First-principles data

We ran PBEsol on the (0001) surface of Sc2O3 (P-3m1) (11.1 Å film) and found that its surface energy per unit area is 0.61 J/m2.